Simulation summary

formula & space group & case & theory & remark & result \\
\hline
Si(110) with adsorbed H covering the rest of the surface & - & band of the umbrella of SiH3 bonded to Si (one mode per cell) at the reacting site after the step Si2H6(g) → Si2H5* + H* (at two bonded surface atoms (bare Ge and bare Ge)), 1.3 nm² supercell & DFT-PBEsol & the product may have lower forms & band position (harmonic approximation) 810 cm^-1 \\
elementary step Mo(NH2)F* → Mo(NH)F* + H* on β-Mo2N(001) (Mo/N termination) & - & - & RPBE//rev-vdW-DF2 & this method puts whole depositions too far uphill & reaction energy with each species adsorbed separately -0.11 eV \\
gas-phase reaction Sc(OiPr)3 + H2O → Sc(OH)(OiPr)2 + iPrOH & - & - & transition-state theory on CCSD(T)//PBE0-D3(BJ) & not checked against measurements; the saddle lies below the separated products; the reactants first form a complex; the barrier from the reactants' complex may be much higher & log10 of the effective first-order rate constant in s⁻¹ for 100 Pa of coreactant at 400 °C 6.5 \\
bare Cu(111) surface & - & surface Cu atom (bonded to 9 Cu, and to F of the adsorbate; level with the adsorbate-free surface's top heavy atom; one of 3 alike) beside reacted FNO (split into F (on Cu) and NO (on Cu)), at a coverage of 1.14/nm² & r²SCAN+rVV10 & other products may be lower & lower end of the Cu–Cu bond-length range 2.46 angstrom; longest Cu–Cu bond length 2.64 angstrom; surface–adsorbate Cu–F bond length 2.05 angstrom \\
Al(C2H5)3Cl/IrAl(110) with mixed Al/Ir termination & - & - & rev-vdW-DF2 & a bond is so stretched that an adsorbate may be little more than its pieces; some starts fell apart, so it may be short-lived & d_max(C-C) within the adsorbate 1.54 angstrom; longest aluminum-carbon bond length in the adsorbate 2.50 angstrom; Al–Cl bond length in the adsorbate 2.30 angstrom \\
a-HfO2 (6.7 OH/nm²) & - & bis(ethylcyclopentadienyl)ruthenium adsorbed on a full inhibitor layer of trimethoxy(propyl)silane (bound by Si(nPr)(OMe)3 + H* → SiC5H13O2* + CH4O; 2.5 per nm²), 1.19 nm² surface unit cell & r²SCAN+rVV10 & one patch of a glass that a learned potential made & shortest hydrogen–oxygen distance, from the molecule to an inhibitor 2.49 angstrom; elevation of the precursor's Ru above the highest non-hydrogen atom of the undisturbed layer 1.7 angstrom; net charge of the adsorbed molecule by Bader charge analysis 0.01 e \\
InGaZnO4 & No. 10 & defect pair of an O interstitial and an Al-for-Ga substitution (O(i)–Al(Ga)), Ga and Zn ordered in rows, charge +1, spin 1/2, about Cs symmetry, nucleus: In with 6 O at 2.09 to 2.27 Å, 3.01 Å from the atom with the most spin, mean of 2 alike & DFT-HSE06 & the isotropic part lacks core polarization & ¹¹⁵In HFC tensor principal value closest to zero -57.7 MHz; intermediate-magnitude principal value of the ¹¹⁵In hyperfine tensor -75.3 MHz; largest-magnitude principal value of the ¹¹⁵In hyperfine tensor -77.5 MHz \\
gas-phase dissociative ionization e⁻ + Htriaz → (CH3)2CHNNNH + iPr⁺ + 2 e⁻ & - & parent molecule: 1,3-diisopropyltriazene & r²SCAN-D4//ωB97X-D3(BJ) & - & thermochemical reaction threshold ΔE(0 K) 10.18 eV \\